DFT results

We ran r2SCAN+U on MnKPO3F3 (P21/c) and found that its 3p-projected electron count per K site in the occupied bands is 6.0, its K 3p-band center vs. VBM (occupied states) is -11.45 eV, its 3d-projected electron count per Mn site in the occupied bands is 4.8, its Mn 3d-band center vs. VBM (occupied states) is -3.74 eV, its 3p-projected electron count per P site in the occupied bands is 1.0 and its P 3p-band center vs. VBM (occupied states) is -5.92 eV. We ran DFT-r2SCAN on ZrHf2Sc2 (R-3m) and found that its 3d-projected electron count per Sc site in the occupied bands is 1.8, its barycentre of the filled part of the Sc 3d band referenced to the Fermi energy is -1.02 eV, its 5d-projected electron count per Hf site in the occupied bands is 3.1, its barycentre of the filled part of the Hf 5d band referenced to the Fermi energy is -1.47 eV, its 4d-projected electron count per Zr site in the occupied bands is 3.2 and its barycentre of the filled part of the Zr 4d band referenced to the Fermi energy is -1.23 eV. We ran DFT-r2SCAN on GaMgSc2C (P4/mmm) and found that its 2p-projected electron count per C site in the occupied bands is 3.8 and its barycentre of the filled part of the C 2p band referenced to the Fermi energy is -2.39 eV. We ran DFT-r2SCAN on CrCoAs2 (Pmn21) and found that its 4p-projected electron count per As site in the occupied bands is 3.7 and its barycentre of the filled part of the As 4p band referenced to the Fermi energy is -3.84 eV.